Computed values

α-cristobalite SiO2(101) with 4.9 single silanols per nm², band of the O-H stretch of OH bonded to Hf (the 2nd highest in wavenumber of 3 such; one mode per cell) at the reacting site before the step Hf-O-H* + SiMe3(NMe2) → Hf-O-SiMe3* + HNMe2 (earlier: HfCl4 binds at O-H and loses Cl as HCl, then H2O replaces the grafted group's Cl with OH, releasing HCl (three times)), 1.6 nm² cell by rev-vdW-DF2 => mean length of the bonds involved in the stretch 0.969 Å
hydroxylated m-HfO$_{2}$(-111) with 2.3 terminal and 2.3 bridging OH groups per nm², band of the Hf-O stretch of OH bonded to Al and Hf (one mode per cell) at the reacting site after the step O-H* + AlMe3 → O-AlMe2* + CH4, 1.3 nm² cell by rev-vdW-DF2 (remark: the product may have lower forms) => mean length of the bonds involved in the stretch 2.181 Å